Calculated properties

| Formula | Space group | System | Functional | Remark | Substitution energy [eV] |
|---|---|---|---|---|---|
| bromellite (beryllium monoxide) | - | Zn atom occupying a Be lattice site (Zn_{Be}), 1 in 36 | AM05 | doubtful: it includes the strain energy of another functional's geometry | 3.65 |
| Heusler NbCo2Al | Fm-3m, cubic | Fe atom occupying a Co lattice site (Fe_{Co}), 1 in 16 | MACE-MPA-0 (machine-learned potential) | - | -0.07 |
| intermetallic Sr2Pd5Au5 | Pmmm, orthorhombic | Ag atom occupying an Au lattice site (Ag_{Au}) (12-fold site), 1 in 10 | GGA-PBEsol | - | 0.31 |
| KScTl2I6 | R3 | Cl substituting for I (site 1 of 2), 1 in 18 | r²SCAN | - | -0.99 |
| gold chromium gallium sulfide (AuCr4GaS8) | F-43m, cubic | Co atom occupying an Au lattice site (Co_{Au}), 1 in 4 | r²SCAN | not the ground state | -0.45 |
| ordered PbSe0.25Te0.75 | P-1, triclinic | Bi atom occupying a Pb lattice site (Bi_{Pb}) (next to 1 Se and 5 Te), 1 in 16 | SevenNet-l3i5 (machine-learned potential) | - | 0.50 |
| Ti3Ga2O | P4132 | Al substituting for Ga, 1 in 8 | MACE-MPA-0 (machine-learned potential) | - | -0.01 |
| palladium fluoride (Pd2F5) | P-1, triclinic | O atom occupying a F lattice site (O_{F}) (site 2 of 3), 1 in 20 | GGA-PBEsol | - | 1.55 |
| La2Pd4AgSi3 | P-4m2 | Al substituting for Si (4-fold site), 1 in 12 | BEEF-vdW | - | -0.31 |
| Fr2LiYAt6 | Fm-3m, cubic | Se atom occupying an At lattice site (Se_{At}), 1 in 24 | GGA-PBEsol | doubtful | 1.48 |
| intermetallic RuAl2 | Fddd, orthorhombic | Br atom occupying a Ru lattice site (Br_{Ru}), 1 in 8 | PET-OMat-S+D3(BJ) (machine-learned potential) | - | 5.23 |
| palladium copper fluoride (PdCuF6) | R-3, rhombohedral | Au atom occupying a Cu lattice site (Au_{Cu}), 1 in 4 | r²SCAN | doubtful | 3.00 |
| intermetallic TiW2Mn | F-43m, cubic | Fe atom occupying a Mn lattice site (Fe_{Mn}), 1 in 8 | optB88-vdW | doubtful: it includes the strain energy of another functional's geometry | 0.07 |
| Ta2Mo2Se5Te3 | P3m1, trigonal | Bi atom occupying a Te lattice site (Bi_{Te}) (site 1 of 3), 1 in 9 | r2SCAN+rVV10 | - | 1.38 |
| manganese iron arsenide (MnFeAs) | P-62m, hexagonal | P atom occupying an As lattice site (P_{As}) (next to 6 Fe and 3 Mn), 1 in 9 | PET-OMat-S (machine-learned potential) | - | -1.46 |
| strontium magnesium copper silicide (SrMgCu2Si2) | P-3m1, trigonal | Ag atom occupying a Mg lattice site (Ag_{Mg}), 1 in 4 | TM | doubtful: it includes the strain energy of another functional's geometry | 0.69 |